Computed values

Calculations on Pd2Si (space group P-62m) (0.2 at.% excess Si) with RPBE + dilute-defect thermodynamics (remark: the same calculation in r2SCAN missed its lab check on diffusion in compounds; a lower path may exist; may not be converged with the cell's size; the crystal distorts easily, so it may depend on the cell) yield an apparent basal-plane diffusion activation energy at 300 °C, Pd antisite–vacancy complex mechanism, formation plus migration of 5.48 eV. Calculations on Br trapped at a vacancy of Al in NiAl (space group Pm-3m) (Br next to 8 Ni and 6 Al, including the vacancy's formation, Br taken from Br2 gas, removed Al referred to the pure element) with PBEsol on rescaled r2SCAN geometries (remark: not checked against measurements) yield a heat of solution without zero-point correction of 3.76 eV and a ΔE_sol (with r2SCAN ZPE correction) of 3.77 eV. Calculations on Re2N (space group No. 194) (crystal structure from r2SCAN) with HSE06 + Boltzmann transport with a constant relaxation time (remark: the same calculation in r2SCAN missed its lab check on Hall coefficients for a constant mean free path) yield a low-field Hall coefficient R0 for H ∥ a at T = 295 K of -1.56 ×10⁻¹⁰ m³/C, a weak-field ordinary Hall constant at 295 K for a c-axis field (positive if hole-like) of -2.24 ×10⁻¹⁰ m³/C and an orientation-averaged normal Hall coefficient at 295 K (low field, negative for n-type conduction) of -1.78 ×10⁻¹⁰ m³/C. With ωB97M-V//ωB97X-D3(BJ), we obtain for the dissociation of gas-phase C2HF⁺ into C2F⁺ and H (parent molecule: fluoroacetylene) (remark: not checked against measurements) an E_diss at 0 K of 5.70 eV. With r2SCAN+rVV10//rev-vdW-DF2, we obtain for CCHCH(O)CHCCC on the (10-11) surface of ruthenium (remark: the same calculation in rev-vdW-DF2 missed its lab check) a formation energy relative to CH4(g), H2O(g) and H2(g) of 7.55 eV. With harmonic transition-state theory on RPBE//rev-vdW-DF2, we obtain for BH2F* → BH2* + F* on Mo(111) a log10(k1/s⁻¹), forward step, T = 200 °C of 12.5, a log10(k1/s⁻¹), forward step, T = 300 °C of 12.6, a log10(k1/s⁻¹), forward step, T = 400 °C of 12.7, a log₁₀(k_−1/s⁻¹), reverse step, per site with θ = 1 for each reacting adsorbate, T = 300 °C of 4.5 and a log10 of the reaction probability per gas-surface collision at 300 °C of 0.0. Calculations on the reaction HMe-amd* → Me-amd* + H* on Al-terminated θ-CuAl2(001) (HMe-amd: N,N'-dimethylacetamidine, Me-amd: N,N'-dimethylacetamidinate) with harmonic transition-state theory on RPBE//rev-vdW-DF2 yield a log10(k1/s⁻¹), forward step, T = 200 °C of 7.4, a log10(k1/s⁻¹), forward step, T = 300 °C of 8.6, a log10(k1/s⁻¹), forward step, T = 400 °C of 9.4, a log₁₀(k_−1/s⁻¹), reverse step, per site with θ = 1 for each reacting adsorbate, T = 300 °C of 1.6 and a log10 of the reaction probability per gas-surface collision at 300 °C of -5.1. With r2SCAN meta-GGA, we obtain for tin replacing indium (Sn_In) in cubic InP (space group No. 216) (q = +1) an on-site IFC of Sn (isotropic) of 10.8 eV/Å². Calculations on the gas-phase dissociative ionization e⁻ + Sn(OtBu) → Sn⁺ + OtBu + 2 e⁻ with ωB97M-V//ωB97X-D3(BJ) (remark: not checked against measurements) yield a 0 K thermochemical limit for the reaction of 10.25 eV. With dielectric-dependent range-separated hybrid r2SCAN, we obtain for Te-site Cu in free-standing 2H-MoTe2 single layer a thermodynamically stable charge state with the Fermi level at mid-gap of 0.00 e, a stable charge state, max. of 1 e and a most negative thermodynamically stable charge of -1 e. Calculations on Lu5Si3 (space group No. 193) (crystal structure from r2SCAN) with PBEsol + Boltzmann transport with a constant relaxation time (remark: the same calculation in r2SCAN missed its lab check on Hall coefficients for a constant mean free path) yield a low-field Hall coefficient R0 for H ∥ a at T = 295 K of -17.5 ×10⁻¹⁰ m³/C, a weak-field ordinary Hall constant at 295 K for a c-axis field (positive if hole-like) of -33.4 ×10⁻¹⁰ m³/C and an orientation-averaged normal Hall coefficient at 295 K (low field, negative for n-type conduction) of -22.8 ×10⁻¹⁰ m³/C. With optB88-vdW//rev-vdW-DF2, we obtain for the TiSi(210) surface reaction CH2NH2* → CH2NH* + H* (Si-terminated slab, cell edges b < c < a) (remark: the same calculation in rev-vdW-DF2 missed its lab check) a barrier height from the adsorbed reactant to the transition state of 1.12 eV. With ωB97M-V//ωB97X-D3(BJ), we obtain for the dissociation of gas-phase ZnFCl⁺ into ZnF⁺ and Cl (remark: not checked against measurements) an E_diss at 0 K of 1.77 eV. Calculations on antisite disorder in Ti3Al (space group No. 194) (long-range order parameter S = 0.75, with 1 fully ordered and 0 fully disordered) with LDA on PBEsol geometries yield a DOS at EF of 0.79 states/(eV atom) and a ΔE per atom with respect to the ideal crystal of 0.048 eV atom⁻¹. With RPBE//rev-vdW-DF2, we obtain for the reaction Ru(CO)* → Ru* + CO* on Ru/Si-terminated CsCl-type RuSi(110) a barrier height from the adsorbed reactant to the transition state of 0.70 eV. Calculations on the reaction Ru(EtCp)2 → C14H17Ru* + H* (by C-H scission, and then H2O leaves to the gas; Ru(EtCp)2 = bis(ethylcyclopentadienyl)ruthenium) at a full inhibitor layer of acetylacetone (enol) (bound by Hacac + OH* → C5H7O2* + H2O; 2.8 per nm²) on Cu2O(100) with 5.6 bridging OH per nm² (a model of copper's native oxide) (1.43 nm² cell) with rev-vdW-DF2//r2SCAN+rVV10 (remark: not checked against measurements) yield a transition-state energy relative to the separated reactants of 2.42 eV, a barrier height measured from the adsorbed state of 2.98 eV, a ΔETS = ETS(with inhibitor) − ETS(without inhibitor), best site on each surface of 1.72 eV, a ΔEr for forming the adsorbed products from the non-interacting reactants of 1.71 eV and a ΔE_rxn (separated reactants → separated products) of 3.18 eV. Calculations on CdZrO3 with the ilmenite structure (at zero stress) with r2SCAN+rVV10 (remark: not checked against measurements; the ilmenite-type cell's phonons weren't tested) yield an energy above the perovskite phase of 12.2 meV per formula unit. Calculations on silicon replacing gallium next to a gallium vacancy (Si_Ga–V_Ga) in α-GaN (spin-1 center in the 0 charge state, symmetry close to C1) with r2SCAN on HSE06 geometries (remark: the ground state is unsure) yield a N↑ − N↓ summed over all Ga atoms of -0.04 electrons, a N↑ − N↓ summed over all N atoms of 2.03 electrons and a N↑ − N↓ summed over all Si atoms of 0.00 electrons. Calculations on the reaction Zn(N2H4)* + N2H4(g) → Zn(N2H4)2* at a top Zn atom (originally bonded to 4 Cl) on δ-ZnCl2(100) (1.82 nm² cell) with ωB97M-V//r2SCAN+rVV10 (remark: not checked against measurements) yield a ΔE_rxn for the ligand-uptake step of -1.38 eV. With CCSD(T)//ωB97X-D3(BJ), we obtain for the gas-phase dissociative electron attachment e⁻ + SnH3F → SnH3 + F⁻ (remark: not checked against measurements) a 0 K thermochemical limit for the reaction of 1.71 eV. With transition-state theory on ωB97M-V//r2SCAN+rVV10, we obtain for the reaction [C6H4N3]* + Mo(CO)6 → [C6H4N3]Mo(CO)5* + CO at a full inhibitor layer of benzotriazole (bound by benzotriazole + NH2* → C6H4N3* + NH3; 3.4 per nm²), less one molecule per cell, on amorphous Si3N4 with 4.3 NH2 and 4.3 NH per nm² (1.16 nm² cell, gas at 10 Pa) (remark: not checked against measurements; an unconfirmed saddle; its edge-sharing tetrahedra may be unusually reactive; one patch of a glass that a learned potential made; the separated products may be too high; the slab has a lower form; with estimated vibrations) a log10 of the net rate per site in s⁻¹ at 150 °C, ignoring competing reactions of -6.3, a log10 of the net rate per site in s⁻¹ at 250 °C, ignoring competing reactions of -5.1 and a log10 of the net rate per site in s⁻¹ at 350 °C, ignoring competing reactions of -4.2. Calculations on F on O's site in amorphous In-Ga-Zn oxide (In:Ga:Zn = 1:2:1) (at an O site originally bonded to Ga at 1.86 Å, In at 2.06 Å, In at 2.16 Å, Fermi level at the conduction band minimum, against ½F2 and ½O2) with DD-PBE0 (remark: a learned potential made the glass; not checked against measurements; one site in one model; may include the glass's own relaxation; the ion has left its site, so it's more like an interstitial near a neutral vacancy) yield a formation energy in charge state -1 of -0.45 eV. With scalar-relativistic Hartree-Fock, we obtain for an isolated pair of neutral Sr and Rh atoms (lowest electronic state found, spin-unrestricted) (remark: unlike r2SCAN's) a number of excess majority-spin electrons at a distance of 0.4 Å of 3 and a number of excess majority-spin electrons at a distance of 0.5 Å of 3. Calculations on a single gas-phase pair of neutral Al and Sb atoms (lowest state found, head-on (180° c.m. scattering), c.m. energies) with scalar-relativistic r2SCAN (remark: not checked against measurements) yield an apsis of the collision at 1000 eV of 0.541 Å.